Computed values

compound, symmetry, case, functional, result
RuAl, "Pm-3m, #221", "step along [010] on the Al-terminated (100) surface, vicinal (201), terrace width = 6.0 Å, step height = 1 layer, unreconstructed, minimum-energy edge termination (PBEsol, midpoint μ), CN_min = 6 (Al), Al excess vs bulk + terraces = 0.5 atoms/period, site: Al with CN = 6, r_cut = 3.09 Å", DFT (PBEsol), outward displacement from the bulk position normal to the vicinal surface -0.10 Å; average bond length change relative to bulk -2.1 %
Cu, "Fm-3m, #225", "open ledge with line direction [11-2] on the (111)-oriented surface, stepped (354) face without reconstruction, monolayer steps, 10.1 Å terrace width, 10-coordinate Cu atom counting bonds up to 3.03 Å", DFT (PBEsol), outward displacement from the bulk position normal to the vicinal surface 0.05 Å; average bond length change relative to bulk -0.1 %; mean energy of the filled d states (EF set to zero) -2.68 eV
NiAl, "Pm-3m, #221", "step along [011] on the Al-terminated (100) surface, vicinal (5 -1 1), 10.1 Å terraces, step height one layer, no reconstruction, lowest-energy PBEsol edge termination at mid-range μ, minimum edge CN = 7 on Al, Al deficit of 1 per period vs. bulk plus terraces, for Al with CN = 12 within 2.98 Å", DFT (PBEsol), outward displacement from the bulk position normal to the vicinal surface 0.10 Å; average bond length change relative to bulk 0.1 %
CoSi2, -, "B-steps, running along a close-packed direction with triangular microfacets, on the (111) surface, C1 (fluorite) structure, non-reconstructed stepped (221) surface, whole Si-Co-Si sandwich outermost, one-layer steps between 10.8 Å terraces, energetically second most favourable edge in PBEsol halfway between the chemical potential limits, edge coordination down to 4 at Si, surplus of 1 Si per step period over crystal and terraces, for the Si of coordination number 6 within a radius of 2.76 Å", DFT (PBEsol), outward displacement from the bulk position normal to the vicinal surface -0.15 Å; average bond length change relative to bulk -2.0 %